Simulation summary

formula	symmetry	functional	D(EF) [per eV per atom]
Zr2Sb	P-62m, #189	r²SCAN	1.01
CaIr2Al2	P4/mbm, #127	r²SCAN	0.26
ScCoRuSi	F-43m, #216	r²SCAN	0.058
BaLaTi2O6	P4/mmm, #123	r²SCAN+U	0.19
Y2ScCu4Ge2Si2	Immm, #71	r²SCAN	0.18
PaCuSi	P63/mmc, #194	r²SCAN	0.42
ScZr2In	I4/mmm, #139	r²SCAN	0.74
Cr2Pt9Ga	P4/mmm	r²SCAN	1.05
MnRh2O6	P42/mnm, #136	r²SCAN+U	0.18
PtCuAl	Fdd2, #43	r²SCAN	0.20
Zr3SbS8	R-3m, #166	r²SCAN+rVV10	0.15
Rb3U3SnSe8	R-3m, #166	r²SCAN+rVV10	0.29
Y2CoSn3	Cm, #8	r²SCAN	0.50
PtSi2	Cmce, #64	r²SCAN	0.23
Sc6CoRh2	Fmmm, #69	r²SCAN	0.66
Au9InBi2	P-1, #2	r²SCAN	0.32
RhIn3	Cmcm	r²SCAN	0.32
BaSrPdGa	R3m	r²SCAN+rVV10	0.87
YCo12	I4/mmm, #139	r²SCAN	0.79
Nb2CoRu5B2	P4/mbm, #127	r²SCAN	0.49
Sc6BS5	C2/m, #12	r²SCAN	0.38
Sc4MgGa3	R-3m	r²SCAN	0.51
Sc2PtGe	P21/m, #11	r²SCAN	0.12
Cu3Au7	C2/m, #12	r²SCAN	0.27
YScAs2	R-3m, #166	r²SCAN	0.094
AuGeP2	I-42d, #122	r²SCAN	0.49
ScTe3	Cmcm	r²SCAN+rVV10	0.23
La6Ag2N	P21/c, #14	r²SCAN	0.89
Ir2PtGe4	C2/m, #12	r²SCAN	0.26
α-RhBi4	-	r²SCAN+rVV10	0.27
TiCrMnAl	F-43m, #216	r²SCAN	0.44
ZrPt2Au	I-4m2, #119	r²SCAN	0.27